an extra Zn atom in amorphous Al2SiO5, charge +2, mean over cells' lowest sites
functional: r2SCAN
remark: this method missed its lab check; a learned potential made the glass
minimum interatomic distance to Zn: 1.93 angstrom

interstitial Zn in amorphous Al3O3N, charge state q = 0, lowest-energy site per supercell, averaged over supercells
functional: r2SCAN
remark: this method missed its lab check; a learned potential made the glass
minimum interatomic distance to Zn: 1.96 angstrom

Co (P63/mmc), Zn on Co's site at the basal ⟨a⟩ edge dislocation, Burgers vector 1/3⟨11-20⟩, line along ⟨1-100⟩, glide plane (0001), one defect per 8.7 Å of line
functional: RPBE
shortest bond length of Zn at the dislocation core: 2.48 angstrom
net charge of Zn at the dislocation core from Löwdin population analysis: 0.88 e
Hirshfeld moment on the Zn atom at the dislocation core: 0.08 μ_B
distance r from the core center, most stable site: 3.1 angstrom
ΔV/V (Voronoi) of its most favorable site in the clean core: 6.3 %

gallium monoarsenide (F-43m, No. 216), substitutional Zn on the Ga site at the Ga-core 90° Shockley partial, Burgers vector 1/6⟨112⟩, line along ⟨110⟩, glide plane (111), core structure: glide set, with the double-period reconstruction, one defect per 16.0 Å of line
functional: r2SCAN
nearest-neighbor distance of Zn at the dislocation core, charge state +1: 2.36 angstrom
Löwdin atomic charge of Zn at the dislocation core (defect charge state +1): 1.20 e
core-centre distance of the minimum-energy site, charge +1: 3.4 angstrom
ΔV/V (Voronoi) of its most favorable site in the clean core (q = +1): 3.8 %

Zn dissolved interstitially in amorphous silicon nitride SiN:H with 20% H, charge state q = 0, lowest-energy site per supercell, averaged over supercells
functional: r2SCAN
remark: this method missed its lab check; the glass is a bond-switching model; the guest binds to a flaw of the glass in some cells
minimum interatomic distance to Zn: 1.54 angstrom

interstitial Zn in amorphous AlN, charge state q = 0, lowest-energy site per supercell, averaged over supercells
functional: r2SCAN
remark: this method missed its lab check; a learned potential made the glass
minimum interatomic distance to Zn: 1.96 angstrom

copper (Fm-3m, No. 225), Cu-site Zn impurity at the edge dislocation (b = 1/2⟨110⟩), b = 1/2⟨110⟩, line direction ⟨112⟩, slip plane (111), defect spacing of 8.7 Å along the line
functional: PBEsol
nearest-neighbor distance of Zn in the bulk: 2.53 angstrom
Lowdin charge of Zn, bulk: 0.79 e

Mo (Im-3m), Zn on Mo's site at the 1/2⟨111⟩ screw dislocation, Burgers vector 1/2⟨111⟩, line along ⟨111⟩, one defect per 8.1 Å of line
functional: PBEsol
shortest bond length of Zn at the dislocation core: 2.63 angstrom
net charge of Zn at the dislocation core from Löwdin population analysis: 1.04 e
distance r from the core center, most stable site: 1.6 angstrom
ΔV/V (Voronoi) of its most favorable site in the clean core: 3.3 %

Pt (Fm-3m), Zn on Pt's site at the 1/2⟨110⟩ 60° dislocation, Burgers vector 1/2⟨110⟩, line along ⟨110⟩, glide plane (111), one defect per 8.3 Å of line
functional: PBEsol
nearest-neighbor distance of Zn in the bulk: 2.73 angstrom
Lowdin charge of Zn, bulk: 1.01 e

extra Zn atom in borosilicate glass with four B to 15 Si, charge state q = +2, lowest-energy site per supercell, averaged over supercells
functional: r2SCAN
remark: this method missed its lab check; the glass is a bond-switching model
minimum interatomic distance to Zn: 1.99 angstrom